First-principles data

Boltzmann equation in r2SCAN+rVV10 run on CuCdPt2O6 (Cmmm), temperature: 300 finished: mode-averaged phonon linewidth normalized by frequency at room temperature in r2SCAN with van der Waals corrections = 0.6 %, wave-like tunneling fraction of the lattice thermal conductivity at room temperature from the Boltzmann transport equation with r2SCAN = 0.47 %
Boltzmann equation in r2SCAN+rVV10 run on Tl2Cd3Te4 (Pnma), temperature: 300 finished: mode-averaged phonon linewidth normalized by frequency at room temperature in r2SCAN with van der Waals corrections = 8.3 %
Boltzmann equation in r2SCAN+D4 run on PtAl2V2Te7 (P3m1), temperature: 300 finished: mode-averaged phonon linewidth normalized by frequency at room temperature in r2SCAN with van der Waals corrections = 0.5 %, wave-like tunneling fraction of the lattice thermal conductivity at room temperature from the Boltzmann transport equation with r2SCAN = 0.00 %